First-principles data

- methylated amorphous SiO2 (a model of SiOCH), with 2.8 Si-CH3 and 1.4 OH per nm², reaction imidazole → N2C3H3* + H* (by N-H scission, opening one of the surface's Si-O bonds), 1.45 nm² cell, gas at 10 Pa: transition-state theory on HSE06-D3(BJ)//r2SCAN+rVV10 (remark: r2SCAN+rVV10 missed its lab check on sticking probabilities; a lower path may exist; one patch of a glass that a learned potential made; the product can fall back, so it assumes a further step that takes 1 s; the slab may have a lower form; with estimated vibrations) log10(net TOF / s⁻¹) at 150 °C, without competing reactions -24.5, log10(net TOF / s⁻¹) at 250 °C, without competing reactions -22.3, log10(net TOF / s⁻¹) at 350 °C, without competing reactions -20.9, log10(net TOF / s⁻¹) at 450 °C, without competing reactions -19.9